DFT results

At the PBEsol on rescaled r²SCAN geometries level, the V_Ni–O complex in NiAl (#221) (remark: not checked against measurements) shows a log10 of the vacancies per host atom needed to trap half of the O (100 °C) of -20.1, a log10 of the vacancies per host atom needed to trap half of the O (400 °C) of -11.0 and a log10 of the vacancies per host atom needed to trap half of the O (800 °C) of -6.8. According to r2SCAN, Mo at the Σ9 (221)[1-10] symmetric tilt grain boundary in fcc Cu (substituting for Cu 3.4 Å from the boundary plane, one solute atom per 0.77 nm²) (remark: this method missed its lab check) has a segregation energy from a substitutional site in bulk Cu (negative if bound) of -0.19 eV. At the PBEsol level, rs-Al0.67Sc0.33N doped with 8.33 cation% Mg and 8.33 anion% O (stress-free, Al28Sc16Mg4N44O4 SQS supercell, one configuration) (remark: the same calculation in r2SCAN+rVV10 missed its lab check) shows an energy relative to the wurtzite phase of 10.2 meV per formula unit. According to DD-PBE0 on r²SCAN geometries, an additional lanthanum atom in an amorphous SiOCN matrix containing 11% hydrogen (εF = Eg/2, referenced to the VBM) (remark: not checked against measurements; the glass is a bond-switching model) has a most stable charge state of 1 e. According to HSE06 on r²SCAN geometries, a Ga atom (neighbours O at 1.79, 1.83, 1.84 and 1.91 Å; nearest metal Ga at 2.68 Å; 4.39 Å from the defect) at an O vacancy (charge +1; the missing O was bonded to 3 Ga; nearest metals Ga at 1.7 Å, Ga at 2.4 Å, Zn at 3.3 Å, Zn at 3.4 Å and Ga at 3.5 Å) in amorphous oxide of Ga and Zn in the atomic ratio 2:1 (remark: not checked against measurements; a learned potential made the glass; this method's Ga and In couplings were 30 to 70% too small in two measured radicals; the isotropic part lacks core polarization; this form is never the stable one in HSE06) has an isotropic ⁶⁹Ga hyperfine coupling of 67.2 MHz, a principal ⁶⁹Ga hyperfine value (smallest in size) of 64.6 MHz, a principal ⁶⁹Ga hyperfine value (middle in size) of 64.7 MHz and a principal ⁶⁹Ga hyperfine value (largest in size) of 72.4 MHz. At the transition-state theory on HSE06-D3(BJ)//r²SCAN+rVV10 level, the reaction N-H* + Ru(dmbd)(CO)3 → N-Ru(CO)3(dmbd·H)* (Ru(dmbd)(CO)3 = tricarbonyl(2,3-dimethylbutadiene)ruthenium) on AlN(0001), with NH2 on three in four of the top Al atoms and NH3 on the rest (1.00 nm² cell, gas at 10 Pa) (remark: r2SCAN+rVV10 missed its lab check on sticking probabilities; includes a surface proton's move; the polar slab has an unscreened field; the product can fall back, so it assumes a further step that takes 1 s; with estimated vibrations) shows a log10 of the net rate per site in s⁻¹, ignoring competing reactions (150 °C) of -35.5, a log10 of the net rate per site in s⁻¹, ignoring competing reactions (250 °C) of -31.2, a log10 of the net rate per site in s⁻¹, ignoring competing reactions (350 °C) of -28.2 and a log10 of the net rate per site in s⁻¹, ignoring competing reactions (450 °C) of -26.1. At the r²SCAN on HSE06 geometries level, the H_i-O_i associate in ferroelectric orthorhombic HfO2 (charge 0, spin 1/2, about C1 symmetry, nucleus: Hf with 7 O at 2.09 to 2.21 Å, 3.6 Å from the atom with the most spin) (remark: this charge is never the stable one; the electron may be partly the host's own; the isotropic part lacks core polarization) shows an isotropic ¹⁷⁷Hf hyperfine coupling a of -12.7 MHz and an axial ¹⁷⁷Hf hyperfine coupling b (A∥ = a + 2b) of 0.72 MHz. At the r²SCAN + defect scattering theory level, a S_Ag center in Ag (#225) shows a residual resistivity in the dilute limit of 9.22 μΩ cm per at.%.